Computed values

crystal & symmetry & system & theory & remark & result \\
\hline
hydroxylated (001) face of monoclinic-phase HfO2 with bridge-bonded OH at an areal density of 7.6 nm⁻² & - & band of the O-H stretch of hydrogen-bonded OH bonded to two Hf (3 modes per cell) at the reacting site before the step O-H* + HfCl4 → O-HfCl3* + HCl, 1.1 nm² per periodic cell & rev-vdW-DF2 & not checked against measurements & infrared intensity I_⊥ (per cell, field perpendicular to the surface plane) 9.3 km/mol \\
breaking of the Si-N bond by F⁻(aq) in silicon nitride modeled as the cluster SiH(OH)2-NHSiH3 & - & 3 additional explicit water molecules, 1 M etchant, associative mechanism & LC-ωPBE-D3(BJ)/SMD//B3LYP-D4 & this method missed its lab check; the change with temperature is unreliable; ωB97M-V's Si-N barriers are far below those from measured etch rates & log10 of the per-bond transition state theory rate in s⁻¹ at 80 °C in 1 M etchant 1.0 \\
β-Si3N4(0001) with 6.0 NH2 and 6.0 NH per nm² & - & band of the N-H stretch of weakly hydrogen-bonded NH bonded to two Si (mixed with the antisymmetric N-H stretch of NH2 bonded to Hf and Si; one mode per cell) at the reacting site after the step N-H* + Hf(NMe2)4 → N-Hf(NMe2)3* + HNMe2, 1.5 nm² cell & rev-vdW-DF2 & such values missed their lab check in r2SCAN+rVV10; the product may have lower forms & harmonic frequency 3410 1/cm \\
bare Mo(110) surface & - & C atom (bonded to 3 H and C; one of 4 alike) of intact adsorbed Si(OEt)4, adsorption density 0.89 nm⁻² & r²SCAN ΔSCF on r²SCAN+rVV10 geometries & not checked against measurements; partly dissociated, with a bond stretched by over 18%; the hole is probably overscreened in this small cell; a charge-transfer final state, so the main line may lie higher & core-level C 1s binding-energy shift (relative to C bonded to 3 H and C in gaseous Si(OEt)4, after adding the adsorbate-free surface's work function) -0.08 eV; final-state (screening) part of the C 1s shift (relative to C bonded to 3 H and C in gaseous Si(OEt)4, after adding the adsorbate-free surface's work function) -1.51 eV \\
trivalent silicon defect bonded to three carbon atoms near the interface of SiO2 on the polar faces of 4H-SiC & - & 0.8 Å into the 4H-SiC from interface 1, the Si face, (0001), of 4H-SiC against SiO2, total charge 0, reaction: Si-H + NH3 → Si-NH2 + H2 & r²SCAN + transition-state theory with a kT/h prefactor & one path at one site in one model; the bonds that change differ from those named; a higher saddle may be missing; not checked against measurements & log10(k_f/s⁻¹) with zero-point energy correction at 125 °C -10.8; log10(k_f/s⁻¹) with zero-point energy correction at 400 °C -0.9; decadic logarithm of the ZPVE-corrected rate constant of the reverse reaction in s⁻¹ at 125 °C -11.7; decadic logarithm of the ZPVE-corrected rate constant of the reverse reaction in s⁻¹ at 400 °C -1.4 \\
Cu & Fm-3m & cleavage through a sheet of Cd on Cu sites in the (111) plane, 4.52 Cd per nm² or 1 per 4 primitive cells of the plane, neutral cell, cut between atomic planes 2.06 Å apart & PBEsol on rescaled r²SCAN geometries & not checked against measurements & relaxed cleavage energy (sum over both faces) 2.54 J/m² \\
bond scission of adsorbed CH2CHCH2O that gives CHCHCH2O* and H* on cobalt (0001) & - & - & optB88-vdW//rev-vdW-DF2 & the same calculation in rev-vdW-DF2 missed its lab check & E_TS − E_IS, with the adsorbed reactant as initial state 0.63 eV \\
reaction Ru(PF3)4* → Ru(PF3)3* + PF3* on Ru/Si-terminated CsCl-type RuSi(110) & - & - & rev-vdW-DF2 & this method puts whole depositions too far uphill & ΔE_r (each adsorbed species calculated separately) -1.55 eV \\